Computed values

r2SCAN+rVV10 run on MoO3 [Pc] finished: calculated monolayer bandgap Eg = 0.00 eV
r2SCAN+rVV10 run on ScPSe2S2 [P-1] finished: calculated monolayer bandgap Eg = 1.91 eV, calculated Eg,dir (monolayer) = 2.08 eV
r2SCAN+rVV10 run on MgCl2 [P-3m1] finished: calculated monolayer bandgap Eg = 7.03 eV
hybrid DFT (HSE06) run on SnBi2Tl2O6 [P-3] finished: calculated monolayer bandgap Eg = 4.04 eV
hybrid DFT (HSE06) run on InPS4 [C2/m] finished: calculated monolayer bandgap Eg = 2.56 eV
r2SCAN+rVV10 run on SnZrSe3S [Pmn21] finished: calculated monolayer bandgap Eg = 0.00 eV
r2SCAN+rVV10 run on C14H20Co3N22O10 [P-1] finished: calculated monolayer bandgap Eg = 1.47 eV, calculated smallest monolayer direct gap within a single spin channel = 1.48 eV
hybrid DFT (HSE06) run on Fe2HgBr6Cl2 [P-3] finished: calculated monolayer bandgap Eg = 2.59 eV
r2SCAN+rVV10 run on Pb3CaBr8 [R-3m] finished: calculated monolayer bandgap Eg = 3.50 eV, calculated Eg,dir (monolayer) = 3.94 eV, calculated monolayer band gap with spin-orbit coupling = 2.94 eV
r2SCAN+U+rVV10 run on CrLiBr4 [P2/m] finished: calculated monolayer bandgap Eg = 1.42 eV, calculated Eg,dir (monolayer) = 1.82 eV
hybrid DFT (HSE06) run on GaTe [C2/m] finished: calculated monolayer bandgap Eg = 2.23 eV
hybrid DFT (HSE06) run on SrH4S3O12 [P-1] finished: calculated monolayer bandgap Eg = 8.10 eV
hybrid DFT (HSE06) run on AuAt [C2/m] finished: calculated monolayer bandgap Eg = 1.94 eV
hybrid DFT (HSE06) run on AgHI2 [Pccm] finished: calculated monolayer bandgap Eg = 4.14 eV
hybrid DFT (HSE06) run on Mn3Cl7F [Cm] finished: calculated monolayer bandgap Eg = 1.16 eV
r2SCAN+rVV10 run on AuSrBa [C2/m] finished: calculated monolayer bandgap Eg = 0.00 eV